Relaxed structures from a DFT study of Pt on Zr's site in HfZrO4 (P21)

They can include metastable forms and reference structures, such as a clean host or a free molecule. Learned potentials proposed many of the starting structures, and made any amorphous part.

A periodic cell (Hf16O64PtZr15, charge +3, net moment 1 μB), relaxed in HSE06 with forces of up to 0.20 eV/Å left:
96
Lattice="-0.0046 0 10.5321 10.0993 0 5.2652 -0.0023 10.1551 5.266" pbc="T T T"
O 2.179 0.594 1.86
Pt 1.318 2.274 2.338
O 0.326 3.881 2.821
O 2.754 3.063 3.301
O 0.273 1.323 3.773
O 5.26 1.264 3.863
O 0.154 6.365 3.88
O 0.095 3.862 4.226
O 7.909 0.638 4.484
O 2.829 5.815 4.491
O 2.913 0.686 4.556
Hf 3.894 2.463 5.172
Hf 1.217 5.181 5.526
O 2.235 3.338 5.937
O 2.161 8.354 5.932
O 7.364 3.375 6.017
O 4.835 6.34 6.438
O 4.905 1.257 6.493
O 9.999 1.478 6.454
O 4.916 3.784 6.693
O 2.225 0.786 7.129
O 7.304 0.797 7.11
O 7.162 5.846 7.142
O 2.194 5.869 7.192
Zr 1.194 2.507 7.704
Zr 6.265 2.55 7.747
Zr 6.211 7.635 7.707
Zr 1.172 7.688 7.726
Zr 3.893 5.094 8.039
Zr 8.926 0.021 8.052
Zr 8.742 5.201 8.146
Zr 3.917 10.129 8.082
O 7.917 3.324 8.644
O 2.881 8.346 8.602
O 7.931 8.292 8.575
O 2.774 3.348 8.666
O 0.136 1.253 9.021
O 5.229 1.28 9.117
O 0.206 6.358 9.114
O 5.225 6.351 9.099
O 5.205 3.811 9.318
O 0.178 8.911 9.301
O 5.25 8.885 9.299
O 0.038 3.823 9.529
O 2.834 0.772 9.761
O 7.913 0.757 9.773
O 2.886 5.839 9.796
O 7.85 5.878 9.838
Hf 3.86 2.529 10.326
Hf 8.828 2.483 10.414
Hf 3.883 7.63 10.352
Hf 8.931 7.661 10.362
Hf 1.257 5.118 10.625
Hf 6.184 5.086 10.704
Hf 1.225 10.116 10.67
Hf 6.223 10.114 10.706
O 7.186 3.286 11.235
O 2.204 8.345 11.235
O 2.092 3.227 11.287
O 7.243 8.36 11.251
O 9.928 1.216 11.665
O 4.826 1.27 11.736
O 4.856 6.355 11.742
O 9.89 6.404 11.773
O 4.777 3.805 11.939
O 4.886 8.882 11.937
O 9.908 8.99 11.894
O 9.943 3.811 11.985
O 7.229 0.77 12.399
O 2.209 5.827 12.39
O 7.21 5.786 12.447
Zr 6.157 2.537 12.968
Zr 1.194 7.567 13.004
Zr 6.265 7.614 13.005
Zr 3.877 5.154 13.291
Zr 3.88 10.142 13.312
Zr 8.897 5.096 13.355
O 7.833 3.275 13.849
O 2.851 8.36 13.863
O 7.939 8.375 13.873
O 5.211 6.354 14.366
O 0.174 8.892 14.542
O 5.099 3.798 14.588
O 5.226 8.889 14.576
O 7.848 5.871 15.043
Hf 8.763 2.415 15.475
Hf 3.857 7.623 15.61
Hf 8.92 7.589 15.619
Hf 6.19 5.075 15.93
Hf 1.166 10.143 15.856
Hf 6.21 10.148 15.954
O 7.266 8.403 16.506
O 9.87 6.147 16.986
O 9.939 8.787 17.182
O 4.862 8.888 17.18
Zr 8.899 10.081 18.488

A periodic cell (Hf16O64PtZr15, charge +2, net moment 2 μB), relaxed in HSE06 with forces of up to 0.14 eV/Å left:
96
Lattice="-0.0046 0 10.5321 10.0993 0 5.2652 -0.0023 10.1551 5.266" pbc="T T T"
O 2.153 0.614 1.951
Pt 1.242 2.352 2.185
O 2.519 3.138 3.258
O 0.229 1.447 3.676
O 5.25 1.262 3.854
O 0.186 6.399 3.874
O 2.903 0.724 4.546
O 7.915 0.704 4.514
O 2.848 5.793 4.529
Hf 3.883 2.47 5.192
Hf 1.16 5.111 5.484
O 2.207 3.295 5.944
O 7.273 3.314 5.984
O 2.2 8.357 5.969
O 10.023 1.359 6.384
O 4.894 1.253 6.483
O 4.859 6.328 6.466
O 4.878 3.786 6.702
O 7.292 0.775 7.13
O 2.229 0.746 7.159
O 2.178 5.845 7.219
O 7.206 5.782 7.187
Zr 1.198 2.518 7.743
Zr 6.258 2.56 7.744
Zr 6.262 7.573 7.743
Zr 1.171 7.655 7.734
Zr 8.927 0.036 8.057
Zr 3.852 5.086 8.071
Zr 3.931 10.101 8.085
Zr 8.923 5.079 8.161
O 2.849 3.282 8.646
O 7.896 3.279 8.626
O 2.879 8.327 8.62
O 7.927 8.362 8.603
O 0.146 1.26 9.031
O 5.254 1.263 9.116
O 5.2 6.344 9.122
O 0.194 6.376 9.146
O 5.245 3.81 9.324
O 5.236 8.876 9.333
O 0.196 8.955 9.306
O 0.091 3.815 9.474
O 10.041 3.994 9.609
O 2.867 0.733 9.796
O 7.952 0.731 9.793
O 7.846 5.902 9.816
O 2.855 5.782 9.86
Hf 3.945 2.499 10.305
Hf 8.889 2.566 10.402
Hf 3.864 7.595 10.365
Hf 8.927 7.644 10.359
Hf 1.144 5.107 10.72
Hf 6.221 5.1 10.697
Hf 1.235 10.143 10.685
Hf 6.237 10.122 10.702
O 2.124 3.124 11.196
O 2.205 8.36 11.248
O 7.193 3.313 11.255
O 7.249 8.364 11.257
O 9.968 1.264 11.644
O 4.855 1.244 11.737
O 4.863 6.35 11.764
O 9.883 6.384 11.773
O 4.737 3.782 11.947
O 9.919 8.948 11.905
O 4.892 8.877 11.955
O 9.946 3.801 12.117
O 0.068 3.849 12.24
O 7.246 0.791 12.415
O 2.189 5.804 12.44
O 7.211 5.801 12.462
Zr 6.167 2.547 12.977
Zr 1.178 7.61 13.004
Zr 6.27 7.625 13.016
Zr 3.89 5.179 13.313
Zr 3.886 10.122 13.324
Zr 8.905 5.111 13.364
O 7.821 3.303 13.891
O 2.873 8.334 13.883
O 7.946 8.379 13.877
O 5.237 6.355 14.389
O 0.188 8.898 14.548
O 5.042 3.795 14.582
O 5.242 8.882 14.603
O 7.875 5.866 15.089
Hf 8.802 2.482 15.522
Hf 3.885 7.599 15.638
Hf 8.935 7.634 15.631
Hf 1.202 10.094 15.872
Hf 6.214 5.071 15.975
Hf 6.258 10.133 15.968
O 7.276 8.384 16.529
O 9.883 6.323 17.016
O 4.899 8.858 17.219
O 9.942 8.871 17.19
Zr 8.908 10.133 18.515

A periodic cell (Hf16O64PtZr15, charge +1, net moment 1 μB), relaxed in HSE06 with forces of up to 0.16 eV/Å left:
96
Lattice="-0.0046 0 10.5321 10.0993 0 5.2652 -0.0023 10.1551 5.266" pbc="T T T"
O 2.172 0.605 1.957
Pt 1.238 2.326 2.194
O 2.597 3.19 3.222
O 0.219 1.402 3.719
O 5.254 1.264 3.856
O 0.184 6.404 3.862
O 7.931 0.735 4.547
O 2.849 5.778 4.527
O 2.899 0.724 4.55
Hf 3.857 2.485 5.157
Hf 1.211 0.014 5.407
Hf 1.152 5.107 5.466
O 2.193 3.291 5.946
O 7.26 3.304 5.978
O 2.198 8.343 5.964
O 10.003 1.309 6.415
O 4.878 1.265 6.475
O 4.857 6.333 6.461
O 4.87 3.795 6.695
O 2.21 0.741 7.166
O 7.268 0.76 7.156
O 2.171 5.831 7.213
O 7.207 5.781 7.186
Zr 1.19 2.536 7.745
Zr 6.243 2.56 7.743
Zr 1.175 7.646 7.738
Zr 6.262 7.578 7.737
Zr 8.93 0.03 8.062
Zr 3.853 5.085 8.068
Zr 8.936 5.072 8.133
Zr 3.935 10.113 8.086
O 2.863 3.271 8.625
O 7.886 3.275 8.626
O 2.886 8.319 8.614
O 7.922 8.374 8.604
O 0.168 1.273 9.065
O 5.248 1.263 9.115
O 5.202 6.346 9.116
O 0.189 6.371 9.139
O 5.236 3.809 9.328
O 0.192 8.939 9.312
O 5.238 8.879 9.336
O 0.124 3.823 9.417
O 10.067 3.982 9.562
O 2.871 0.728 9.809
O 7.947 0.719 9.808
O 7.855 5.894 9.813
O 2.854 5.784 9.856
Hf 3.915 2.515 10.336
Hf 8.913 2.562 10.381
Hf 3.862 7.601 10.366
Hf 8.921 7.639 10.356
Hf 1.163 5.074 10.736
Hf 6.224 5.089 10.698
Hf 6.241 10.142 10.704
O 2.166 3.183 11.203
O 2.196 8.375 11.236
O 7.224 3.304 11.255
O 7.246 8.368 11.251
O 4.856 1.252 11.74
O 9.948 1.272 11.68
O 4.862 6.35 11.75
O 9.886 6.374 11.762
O 4.813 3.799 11.949
O 9.921 8.924 11.915
O 4.884 8.884 11.954
O 9.938 3.809 12.076
O 7.238 0.764 12.433
O 2.185 5.832 12.442
O 7.213 5.803 12.459
Zr 6.199 2.548 12.986
Zr 1.175 7.623 12.991
Zr 6.258 7.625 13.008
Zr 8.919 0.003 13.281
Zr 3.869 5.139 13.292
Zr 3.878 10.137 13.323
Zr 8.909 5.106 13.358
O 7.853 3.292 13.902
O 2.867 8.34 13.88
O 7.94 8.358 13.876
O 5.223 6.344 14.374
O 5.071 3.791 14.583
O 0.185 8.905 14.557
O 5.238 8.877 14.6
O 7.878 5.847 15.092
Hf 8.867 2.523 15.584
Hf 3.879 7.592 15.626
Hf 8.933 7.627 15.628
Hf 1.201 10.102 15.892
Hf 6.205 5.067 15.969
Hf 6.247 10.137 15.967
O 7.262 8.367 16.517
O 9.887 6.323 17.011
O 4.894 8.863 17.22
O 9.93 8.885 17.193
O 10.07 3.795 17.417

A periodic cell (Hf16O64PtZr15), relaxed in HSE06 with forces of up to 0.19 eV/Å left:
96
Lattice="-0.0046 0 10.5321 10.0993 0 5.2652 -0.0023 10.1551 5.266" pbc="T T T"
O 2.178 0.576 1.97
Pt 1.244 2.32 2.197
O 2.766 3.204 3.263
O 0.222 1.39 3.728
O 5.26 1.257 3.847
O 0.178 6.404 3.854
O 2.897 0.701 4.56
O 7.931 0.746 4.562
O 2.843 5.804 4.553
Hf 3.812 2.519 5.063
Hf 1.202 0.016 5.412
Hf 6.232 0.002 5.44
Hf 1.155 5.092 5.46
O 2.179 3.283 5.972
O 7.264 3.311 5.979
O 2.192 8.336 5.959
O 9.976 1.293 6.431
O 4.858 1.278 6.459
O 4.856 6.347 6.465
O 4.862 3.817 6.675
O 2.186 0.725 7.183
O 7.247 0.754 7.167
O 2.163 5.816 7.22
O 7.207 5.787 7.191
Zr 1.194 2.544 7.747
Zr 6.223 2.566 7.721
Zr 1.183 7.642 7.734
Zr 6.26 7.585 7.742
Zr 3.877 0.001 8.049
Zr 8.923 0.031 8.06
Zr 3.851 5.085 8.063
Zr 8.936 5.064 8.118
Zr 3.931 10.116 8.085
O 2.875 3.262 8.622
O 7.88 3.263 8.616
O 2.894 8.298 8.608
O 7.921 8.382 8.607
O 0.173 1.283 9.085
O 5.248 1.269 9.114
O 5.201 6.346 9.112
O 0.188 6.374 9.136
O 5.24 3.814 9.315
O 0.189 8.935 9.313
O 5.24 8.874 9.343
O 0.141 3.828 9.405
O 10.064 3.978 9.55
O 2.873 0.734 9.823
O 7.949 0.709 9.814
O 7.854 5.898 9.812
O 2.857 5.771 9.86
Hf 3.919 2.529 10.343
Hf 8.912 2.56 10.371
Hf 3.86 7.595 10.373
Hf 8.915 7.637 10.362
Hf 1.159 5.076 10.746
Hf 6.221 5.091 10.698
O 2.179 3.196 11.208
O 2.184 8.367 11.228
O 7.236 3.302 11.25
O 7.24 8.37 11.254
O 4.863 1.257 11.739
O 9.939 1.277 11.691
O 4.859 6.344 11.742
O 9.89 6.368 11.755
O 4.85 3.802 11.927
O 9.919 8.915 11.926
O 4.875 8.887 11.955
O 9.934 3.808 12.07
O 7.239 0.757 12.434
O 2.174 5.84 12.448
O 7.217 5.8 12.458
Zr 6.215 2.556 12.991
Zr 1.173 7.635 12.995
Zr 6.236 7.607 13.006
Zr 8.917 0.016 13.301
Zr 3.804 5.044 13.32
Zr 8.912 5.104 13.351
O 7.883 3.28 13.895
O 7.932 8.348 13.872
O 2.864 8.356 13.875
O 5.203 6.331 14.372
O 5.158 3.792 14.581
O 0.183 8.91 14.569
O 5.239 8.88 14.592
O 7.886 5.842 15.092
Hf 8.885 2.542 15.606
Hf 3.873 7.595 15.614
Hf 8.927 7.631 15.625
Hf 1.204 10.108 15.911
Hf 6.205 5.078 15.963
Hf 6.246 10.139 15.964
O 7.253 8.36 16.513
O 9.884 6.341 17.01
O 4.895 8.873 17.218
O 9.921 8.896 17.2
O 10.048 3.813 17.378

A periodic cell (Hf16O64PtZr15, charge -1, net moment 1 μB), relaxed in HSE06 with forces of up to 0.19 eV/Å left:
96
Lattice="-0.0046 0 10.5321 10.0993 0 5.2652 -0.0023 10.1551 5.266" pbc="T T T"
O 2.147 0.27 1.959
Pt 1.344 2.305 2.342
O 2.86 3.195 3.333
O 0.273 1.357 3.845
O 0.182 6.409 3.846
O 5.277 1.274 3.878
O 0.02 3.963 4.189
O 2.919 0.685 4.578
O 7.948 0.726 4.588
O 2.863 5.779 4.553
Hf 3.847 2.528 5.092
Hf 1.191 0.043 5.43
Hf 1.153 5.105 5.436
Hf 6.243 0.008 5.45
O 7.164 3.229 5.936
O 2.128 8.222 5.887
O 2.171 3.274 5.974
O 4.858 1.267 6.493
O 9.998 1.332 6.503
O 4.861 6.34 6.46
O 4.84 3.815 6.686
O 2.175 0.725 7.203
O 7.243 0.727 7.196
O 2.148 5.788 7.22
O 7.21 5.781 7.182
Zr 1.179 2.573 7.74
Zr 6.22 2.558 7.725
Zr 6.252 7.586 7.732
Zr 1.199 7.671 7.706
Zr 3.874 0.005 8.068
Zr 8.96 0.064 8.07
Zr 3.839 5.087 8.076
Zr 8.95 5.062 8.062
Zr 3.922 10.102 8.102
O 2.884 3.243 8.63
O 7.9 3.251 8.595
O 2.932 8.224 8.598
O 7.92 8.374 8.592
O 0.175 1.303 9.127
O 5.243 1.271 9.141
O 5.213 6.344 9.111
O 0.182 6.392 9.123
O 0.211 3.835 9.291
O 5.237 3.813 9.328
O 0.203 8.939 9.303
O 5.242 8.879 9.341
O 7.958 0.724 9.831
O 7.865 5.876 9.804
O 2.864 0.737 9.852
O 2.864 5.755 9.867
Hf 8.91 7.635 10.347
Hf 3.884 2.546 10.371
Hf 8.935 2.584 10.36
Hf 3.86 7.587 10.379
Hf 6.239 0 10.705
Hf 1.123 5.082 10.741
Hf 6.23 5.089 10.695
O 7.24 3.292 11.246
O 7.218 8.343 11.232
O 2.184 8.368 11.222
O 2.176 3.249 11.282
O 9.919 1.308 11.738
O 4.86 6.337 11.74
O 9.89 6.376 11.746
O 4.836 1.26 11.767
O 4.867 3.802 11.941
O 9.874 8.919 11.906
O 9.914 3.831 11.994
O 4.874 8.887 11.963
O 7.22 0.749 12.453
O 2.153 5.825 12.46
O 7.223 5.803 12.456
Zr 6.223 2.561 13.011
Zr 6.241 7.618 13.004
Zr 1.167 7.659 12.987
Zr 8.915 0.039 13.33
Zr 3.809 5.044 13.319
Zr 8.929 5.119 13.333
O 7.907 3.293 13.895
O 2.883 8.349 13.86
O 7.936 8.364 13.861
O 5.206 6.34 14.365
O 5.187 3.81 14.585
O 0.178 8.92 14.556
O 5.243 8.887 14.597
O 7.894 5.849 15.088
Hf 8.929 2.597 15.636
Hf 3.87 7.587 15.61
Hf 8.931 7.656 15.61
Hf 1.175 10.126 15.939
Hf 6.218 5.065 15.961
O 7.245 8.363 16.504
O 9.717 3.951 17.044
O 9.921 6.432 17.011
O 4.883 8.866 17.208
O 9.918 8.943 17.192

A periodic cell (Hf16O64PtZr15, charge -2), relaxed in HSE06:
96
Lattice="-0.0046 0 10.5321 10.0993 0 5.2652 -0.0023 10.1551 5.266" pbc="T T T"
O 2.142 0.279 1.938
Pt 1.255 3.438 2.453
O 3.003 3.267 3.351
O 0.216 6.379 3.841
O 5.246 1.285 3.881
O 0.102 1.225 3.979
O 0.159 3.843 4.134
O 7.872 0.717 4.526
O 2.879 5.792 4.536
O 2.882 0.727 4.585
Hf 3.874 2.535 5.09
Hf 6.211 0.005 5.447
Hf 1.139 0.073 5.401
Hf 1.192 5.112 5.454
O 2.122 8.175 5.886
O 7.2 3.233 5.956
O 2.193 3.282 5.973
O 9.799 1.168 6.405
O 4.844 1.27 6.497
O 4.872 6.338 6.456
O 4.875 3.807 6.693
O 7.204 0.716 7.2
O 2.15 0.75 7.197
O 2.172 5.766 7.207
O 7.237 5.802 7.19
Zr 6.247 2.527 7.736
Zr 1.173 2.568 7.745
Zr 6.22 7.624 7.736
Zr 1.208 7.656 7.713
Zr 3.841 0.027 8.072
Zr 9 0.076 8.053
Zr 3.878 5.08 8.067
Zr 8.928 5.103 8.077
Zr 3.824 10.134 8.093
O 2.882 3.262 8.625
O 7.914 3.294 8.613
O 2.932 8.23 8.609
O 7.924 8.322 8.594
O 0.161 1.302 9.115
O 5.194 1.285 9.133
O 5.245 6.335 9.102
O 0.188 6.365 9.117
O 0.211 3.831 9.314
O 5.238 3.809 9.336
O 0.212 8.882 9.298
O 5.233 8.872 9.351
O 2.829 0.772 9.843
O 7.827 0.768 9.805
O 2.867 5.798 9.81
O 7.927 5.827 9.828
Hf 8.928 2.506 10.348
Hf 3.875 2.544 10.376
Hf 3.849 7.595 10.402
Hf 8.939 7.634 10.361
Hf 6.198 0.005 10.709
Hf 1.169 5.126 10.69
Hf 6.254 5.066 10.7
Hf 1.148 0.008 10.752
O 2.206 3.359 11.239
O 2.187 8.439 11.21
O 7.24 8.351 11.229
O 7.239 3.268 11.254
O 9.909 6.347 11.742
O 4.939 6.354 11.707
O 4.825 1.276 11.759
O 9.871 1.304 11.8
O 4.886 3.823 11.947
O 9.891 8.848 11.936
O 9.928 3.829 11.954
O 4.864 8.889 11.97
O 2.331 6.053 12.343
O 7.191 0.71 12.456
O 7.25 5.801 12.463
Zr 6.226 2.546 13.019
Zr 6.255 7.637 12.995
Zr 1.186 7.688 12.965
Zr 8.904 0.026 13.338
Zr 3.861 5.094 13.318
Zr 8.934 5.082 13.332
O 7.932 3.261 13.874
O 7.935 8.347 13.878
O 2.868 8.389 13.882
O 5.229 6.362 14.361
O 5.268 3.827 14.592
O 0.161 8.922 14.575
O 5.232 8.9 14.589
O 7.917 5.822 15.101
Hf 8.937 2.511 15.643
Hf 3.872 7.609 15.614
Hf 8.921 7.643 15.607
Hf 6.24 5.062 15.97
O 7.227 8.354 16.499
O 9.946 6.388 17.017
O 9.735 3.844 17.105
O 4.842 8.87 17.206
O 9.894 8.925 17.176

A periodic cell (Hf16O64PtZr15, charge -3, net moment 1 μB), relaxed in HSE06 with forces of up to 0.23 eV/Å left:
96
Lattice="-0.0046 0 10.5321 10.0993 0 5.2652 -0.0023 10.1551 5.266" pbc="T T T"
O 1.947 0.093 2.096
O 2.913 3.373 3.424
O 0.186 6.411 3.825
O 5.237 1.288 3.857
O 0.134 1.251 3.98
O 0.023 3.96 4.199
O 7.871 0.757 4.528
O 2.877 5.803 4.548
O 2.9 0.707 4.59
Hf 3.876 2.555 5.075
Hf 6.23 0.016 5.444
Hf 1.142 0.076 5.407
Hf 1.182 5.087 5.421
O 2.115 8.194 5.872
O 7.211 3.24 5.968
O 2.196 3.271 5.997
O 9.807 1.173 6.417
O 4.85 1.27 6.48
O 4.867 6.334 6.45
O 4.862 3.808 6.704
O 2.15 0.723 7.212
O 7.205 0.707 7.197
O 2.169 5.773 7.211
O 7.225 5.781 7.198
Zr 6.227 2.531 7.739
Zr 6.235 7.591 7.729
Zr 1.201 7.663 7.699
Zr 1.184 2.574 7.761
Zr 3.847 0.013 8.064
Zr 8.996 0.079 8.064
Zr 8.976 5.035 8.055
Zr 3.846 5.074 8.096
Zr 3.866 10.121 8.084
O 7.901 3.251 8.595
O 2.944 8.231 8.583
O 7.909 8.357 8.585
O 2.899 3.216 8.652
O 0.184 1.306 9.148
O 5.199 1.27 9.116
O 5.219 6.345 9.097
O 0.161 6.39 9.101
O 0.267 3.839 9.322
O 0.199 8.894 9.293
O 5.227 8.9 9.322
O 5.24 3.809 9.366
O 7.86 0.752 9.797
O 2.833 5.859 9.801
O 7.877 5.853 9.813
O 2.854 0.687 9.884
Hf 8.964 2.55 10.343
Hf 8.899 7.602 10.344
Hf 3.865 2.506 10.427
Hf 3.849 7.608 10.369
Hf 6.252 5.059 10.708
Hf 1.13 5.161 10.744
O 7.201 8.344 11.208
O 2.169 8.403 11.199
O 7.292 3.295 11.269
O 2.478 3.73 11.325
O 4.925 1.234 11.732
O 4.882 6.331 11.695
O 9.911 6.337 11.721
O 9.893 1.326 11.807
O 9.846 8.831 11.908
O 4.98 3.792 12.013
O 9.956 3.831 12.005
O 4.852 8.888 11.957
O 7.232 0.708 12.439
Pt 2.095 2.108 12.512
O 7.253 5.824 12.46
O 2.178 5.99 12.453
Zr 6.283 2.537 13.036
Zr 6.232 7.623 12.992
Zr 1.153 7.71 12.971
Zr 8.907 0.058 13.346
Zr 3.794 5.053 13.271
Zr 8.943 5.096 13.323
O 7.971 3.28 13.898
O 2.864 8.373 13.864
O 7.908 8.363 13.865
O 5.205 6.349 14.339
O 5.285 3.809 14.618
O 0.141 8.923 14.559
O 5.232 8.886 14.575
O 7.903 5.833 15.091
Hf 3.865 7.589 15.595
Hf 8.909 7.656 15.594
Hf 8.983 2.587 15.687
Hf 6.229 10.14 15.945
Hf 6.236 5.065 15.974
Hf 1.109 10.109 15.965
O 7.214 8.332 16.49
O 9.898 6.454 17.014
O 9.803 3.942 17.06
O 4.84 8.86 17.2
O 9.879 8.966 17.166

A periodic cell (Hf16O64PtZr15, charge -4), relaxed in HSE06:
96
Lattice="-0.0046 0 10.5321 10.0993 0 5.2652 -0.0023 10.1551 5.266" pbc="T T T"
O 1.906 0.089 2.163
O 2.887 3.431 3.525
O 5.217 1.29 3.847
O 0.18 6.42 3.82
O 0.12 1.248 3.99
O 0.013 3.967 4.208
O 7.841 0.772 4.508
O 2.896 0.716 4.588
O 2.861 5.847 4.557
Hf 3.862 2.565 5.061
Hf 6.222 0.018 5.445
Hf 1.137 0.081 5.399
Hf 1.198 5.073 5.422
O 2.133 8.216 5.882
O 7.212 3.242 5.977
O 2.193 3.272 6.033
O 9.665 1.138 6.432
O 4.867 6.342 6.447
O 4.844 1.271 6.48
O 4.857 3.815 6.703
O 2.141 0.718 7.206
O 7.161 0.684 7.216
O 2.172 5.772 7.216
O 7.225 5.785 7.2
Zr 6.22 2.529 7.739
Zr 6.229 7.603 7.728
Zr 1.209 7.67 7.696
Zr 1.178 2.573 7.769
Zr 3.857 0.008 8.042
Zr 8.981 0.071 8.065
Zr 8.973 5.04 8.059
Zr 3.851 5.072 8.101
Zr 3.84 10.144 8.065
O 7.897 3.253 8.599
O 2.95 8.237 8.578
O 7.916 8.357 8.585
O 2.896 3.202 8.663
O 5.212 1.269 9.113
O 5.218 6.347 9.086
O 0.164 6.392 9.098
O 0.18 1.322 9.168
O 0.279 3.849 9.332
O 0.192 8.889 9.299
O 5.23 8.907 9.312
O 5.24 3.814 9.361
O 2.909 0.586 9.825
O 7.855 0.753 9.799
O 2.828 5.872 9.796
O 7.874 5.859 9.815
Hf 8.968 2.545 10.342
Hf 8.921 7.616 10.344
Hf 3.851 2.452 10.418
Hf 3.854 7.613 10.361
Hf 6.25 5.047 10.711
Hf 1.142 0.021 10.769
Hf 1.143 5.163 10.759
O 2.168 8.407 11.191
O 7.216 8.353 11.206
O 7.302 3.29 11.27
O 2.533 3.782 11.349
O 4.961 1.23 11.724
O 4.897 6.334 11.673
O 9.926 6.333 11.712
O 9.892 1.329 11.817
O 9.857 8.821 11.913
O 4.853 8.873 11.936
O 5.003 3.788 12.032
O 9.953 3.829 12.014
Pt 2.089 2.053 12.287
O 7.247 0.698 12.434
O 7.265 5.822 12.46
O 2.17 6.005 12.461
Zr 6.293 2.529 13.042
Zr 6.225 7.609 12.984
Zr 1.151 7.725 12.98
Zr 3.758 5.001 13.277
Zr 8.951 5.097 13.327
Zr 8.919 0.06 13.361
O 2.886 8.347 13.835
O 7.985 3.281 13.9
O 7.907 8.344 13.864
O 5.207 6.335 14.335
O 5.312 3.796 14.621
O 0.156 8.948 14.568
O 5.249 8.879 14.558
O 7.908 5.825 15.098
Hf 3.867 7.601 15.582
Hf 8.914 7.651 15.594
Hf 8.986 2.591 15.703
Hf 6.232 10.133 15.942
Hf 6.229 5.068 15.97
O 7.214 8.323 16.488
O 9.899 6.459 17.015
O 9.807 3.945 17.068
O 4.841 8.867 17.195
O 9.876 8.971 17.165

A periodic cell (Hf16O64PtZr15, charge +4, net moment 2 μB), relaxed in DD-RSH-CAM with forces of up to 0.35 eV/Å left:
96
Lattice="-0.0046 0 10.5321 10.0993 0 5.2652 -0.0023 10.1551 5.266" pbc="T T T"
O 2.217 0.683 1.84
Pt 1.293 2.266 2.305
O 0.307 3.842 2.815
O 2.718 3.108 3.333
O 0.246 1.307 3.727
O 5.285 1.268 3.889
O 0.134 6.344 3.861
O 0.106 3.835 4.214
O 7.907 0.64 4.47
O 2.898 0.711 4.506
Hf 3.911 2.453 5.203
Hf 1.22 5.171 5.517
O 2.253 3.357 5.923
O 7.378 3.375 6.028
O 2.178 8.392 5.955
O 10.037 1.447 6.399
O 4.853 6.319 6.42
O 4.921 1.243 6.503
O 4.935 3.771 6.71
O 2.258 0.809 7.119
O 7.323 0.816 7.106
O 7.191 5.859 7.117
O 2.219 5.894 7.16
Zr 1.193 2.493 7.691
Zr 6.228 7.599 7.706
Zr 1.18 7.668 7.73
Zr 6.272 2.539 7.758
Zr 3.891 5.084 8.032
Zr 8.743 5.186 8.133
Zr 4.027 10.087 8.151
O 7.901 8.303 8.592
O 2.861 8.404 8.621
O 7.899 3.344 8.661
O 2.755 3.362 8.675
O 0.111 1.232 8.968
O 5.195 1.283 9.126
O 5.21 6.347 9.084
O 0.191 6.351 9.096
O 5.191 3.814 9.329
O 0.174 8.902 9.313
O 5.25 8.878 9.336
O 0.031 3.814 9.526
O 2.793 0.802 9.824
O 7.879 0.776 9.757
O 2.865 5.867 9.765
O 7.834 5.885 9.81
Hf 3.858 2.542 10.327
Hf 8.818 2.47 10.408
Hf 3.873 7.61 10.366
Hf 8.912 7.628 10.364
Hf 1.252 5.117 10.607
Hf 6.192 5.076 10.7
Hf 1.236 10.101 10.665
Hf 6.255 10.109 10.738
O 7.191 3.296 11.249
O 2.101 3.269 11.312
O 2.228 8.369 11.259
O 7.272 8.379 11.284
O 9.942 1.202 11.629
O 4.869 6.348 11.733
O 4.786 1.254 11.771
O 9.909 6.399 11.76
O 9.945 8.989 11.912
O 4.778 3.798 11.955
O 9.953 3.802 11.988
O 4.905 8.875 11.975
O 7.226 0.801 12.383
O 7.229 5.805 12.428
O 2.231 5.853 12.361
Zr 6.16 2.545 12.969
Zr 1.197 7.544 13
Zr 6.272 7.599 13.02
Zr 3.884 5.174 13.284
Zr 3.88 10.124 13.325
Zr 8.905 10.146 13.323
Zr 8.893 5.085 13.352
O 7.807 3.298 13.866
O 2.808 8.404 13.897
O 7.922 8.392 13.896
O 5.199 6.355 14.35
O 0.134 8.859 14.533
O 5.073 3.799 14.597
O 5.198 8.887 14.609
O 2.801 5.849 14.995
O 7.838 5.885 15.026
Hf 8.761 2.411 15.467
Hf 3.848 7.612 15.626
Hf 8.919 7.58 15.624
Hf 1.115 10.084 15.779
Hf 6.206 5.059 15.923
Hf 6.205 10.137 15.959
O 7.298 8.44 16.531
O 9.885 6.138 16.973
O 9.957 8.774 17.191
O 4.895 8.868 17.217
Zr 8.868 10.057 18.462
